First-principles data

Ti(Hf)-Li(i) in monoclinic HfO2 (spin magnetic moments of 0 and 1 μB in charge states +1 and 0, respectively) was studied in r²SCAN (remark: such values missed their lab check), where its E(q = +1, Req of q = 0) − E(q = +1, Req of q = +1) equals 0.89 eV, its Huang–Rhys factor S for relaxation in charge state +1 from the geometry of charge state 0 equals 17, its effective phonon energy at charge +1, +1/0 configuration coordinate equals 44 meV, its E(q = 0, Req of q = +1) − E(q = 0, Req of q = 0) equals 0.91 eV, its Huang–Rhys factor S for relaxation in charge state 0 from the geometry of charge state +1 equals 18 and its effective phonon energy at charge 0, +1/0 configuration coordinate equals 43 meV.
Mg(Al)-N(O) in rhombohedral AlLaO3 (charge state +4, C1 symmetry) was studied in r²SCAN, where its mean separation of the defect's nitrogen atom from 2 neighbouring oxygen atoms equals 1.293 Å, its mean separation of the defect's magnesium atom from 4 neighbouring oxygen atoms equals 1.924 Å and its net μ_spin equals 0 μ_B.
Within HSE06 on r2SCAN+rVV10 geometries, polar orthorhombic (Pca21) ZrO2 with Ta on 6.25% of the cation sites and N on 3.12% of the anion sites (zero pressure, single Zr30Ta2O62N2 SQS realization, lowest switching path found with all atoms free to move independently, 32 f.u.) is found to have a calculated VBM–CBM gap (at the transition state) of 5.07 eV.
Within r2SCAN+rVV10 on r2SCAN geometries, an added Pd atom in a-Si3N4 (EF = E_CBM − Eg/2) (remark: not checked against measurements; a learned potential made the glass; the guest binds to a flaw of the glass in some cells) is found to have a preferred charge state of 0.00 e.
Within HSE06, La(Zr)-Y(Zr) in HfZrO4 (hafnium zirconium oxide) (space group Pc) (polar orthorhombic phase, Hf and Zr in alternate (001) planes, charge -1, spin 1/2, about C1 symmetry, nucleus: Hf with 7 O at 2.03 to 2.29 Å, 4.04 Å from the atom with the most spin) (remark: this charge is never the stable one; the isotropic part lacks core polarization) is found to have a ¹⁷⁷Hf principal hyperfine coupling constant (smallest in magnitude) of 13.5 MHz, a principal component of A(¹⁷⁷Hf) with the second-largest magnitude of 13.9 MHz and a hafnium-177 hyperfine interaction tensor eigenvalue farthest from zero of 27.8 MHz.
Within HSE06 at r2SCAN's lattice, Sc(Ga)-Be(i) in hexagonal GaN (charge +2, Cs symmetry, local vibrational mode: the highest of 7, mainly a stretch of N-Be) is found to have a harmonic wavenumber of 922 cm-1.
Within LAK on r2SCAN+rVV10 geometries, 2H-MoTe2 (P63/mmc) with a substitutional Sb_Te density of 2.6×10²⁰ cm⁻³ (1% of the Te sublattice) (bulk layered structure, periodically repeated neutral impurities, r2SCAN+rVV10 lattice of the pure host, spin-orbit coupling not included) (remark: not checked against measurements) is found to have an E_VBM − EF (pristine host, rigid bands, equal hole concentration) of 0.081 eV and a rigid-band DOS at EF of the host at the same p-type carrier concentration of 5.9e+21 per eV per cm³.
CHOH adsorbed on Mo/Si-terminated tetragonal MoSi2(110) was studied in r2SCAN+rVV10//rev-vdW-DF2 (remark: the same calculation in rev-vdW-DF2 missed its lab check), where its E_form (ref. CH4(g), H2O(g), H2(g)) equals 1.53 eV.
Within optB88-vdW//rev-vdW-DF2, the dissociation step *CH3CO → *CH3 + *CO on O/Rh(111) with 11.9 O atoms per nm² already on the surface (supercell area of 1.01 nm²) (remark: the same calculation in rev-vdW-DF2 missed its lab check on clean surfaces' barriers) is found to have an activation energy from the adsorbed reactant of 1.32 eV, an ETS − E(separately adsorbed products) of 1.69 eV and a ΔETS relative to the clean surface (gas-phase reference for both) of 0.86 eV.
cubic BaSnO3 (barium tin oxide) (space group Pm-3m) (cubic perovskite, uniaxial tension along [100], lateral stresses relaxed) was studied in r²SCAN, where its σ_true at 1% tensile strain equals 2.37 GPa, its σ_true at 2.5% tensile strain equals 5.53 GPa and its σ_true at 5% tensile strain equals 9.84 GPa.
Within DD-r2SCAN, Re(C) in cubic diamond (C) (spin magnetic moments of 1 and 0 μB in charge states 0 and -1, respectively) is found to have a generalized coordinate change ΔQ, charge states 0/-1 of 0.18 amu^½ Å and a maximum displacement of any atom between the q = 0 and q = -1 geometries of 0.01 Å.
An O atom (bonded to 1 In, 1 Ga and 1 Zn; 3.18 Å from the defect) at an O vacancy holding one H (charge -1; as H on metal; the missing O was bonded to 1 Ga and 2 Zn; nearest metals Zn at 1.6 Å, Ga at 1.6 Å, Zn at 2.6 Å, Zn at 2.7 Å and Zn at 3.4 Å) in a-InGaZnO (In:Ga:Zn = 2:1:1) was studied in LAK on r2SCAN geometries (remark: such values missed their lab check; a learned potential made the glass; it may ionize in a larger cell; metals trap two of the electrons, and in HSE06 such forms are almost never as stable as charge +1), where its ¹⁷O C_Q equals 4.03 MHz.